Calculated properties

With DFT-HSE06, we obtain for the As5La6P (010) surface (space group No. 12) (6.5 Å thin film) an average DOS within approximately ±0.2 eV of the Fermi level of 0.351 states/eV per atom.